Computed values

Mg6SeTe5 (space group R3); HSE (remark: without LO-TO splitting); ω<sub>max</sub>(Γ): 278 1/cm
SiTe2 (space group Ibam), at 6 GPa; HSE06+D3(BJ) (remark: without LO-TO splitting); ω<sub>max</sub>(Γ): 421 1/cm
PbRaSO<sub>6</sub> (space group #149); GGA-PBEsol (remark: without LO-TO splitting); ω<sub>max</sub>(Γ): 688 1/cm
Ni3N (space group P6322), +2.4% biaxial strain in the (10-10) plane, other dimensions held; r²SCAN (remark: without LO-TO splitting); ω<sub>max</sub>(Γ): 595 1/cm
cobalt carbide (Co<sub>2</sub>C) (space group #58), -2.4% uniaxial strain along [100]; HSE (remark: without LO-TO splitting); ω<sub>max</sub>(Γ): 686 1/cm
ordered In<sub>0.4</sub>Al<sub>0.6</sub>N (space group #160), +1% biaxial strain in the (0001) plane; r²SCAN (remark: without LO-TO splitting); ω<sub>max</sub>(Γ): 838 1/cm
intermetallic WPt<sub>2</sub>Cu (space group #123), +1.5% biaxial strain in the (100) plane, other dimensions held; GGA-PBEsol (remark: without LO-TO splitting); ω<sub>max</sub>(Γ): 199 1/cm
zirconium vanadium carbide (ZrVC) (space group #11); HSE (remark: without LO-TO splitting); ω<sub>max</sub>(Γ): 684 1/cm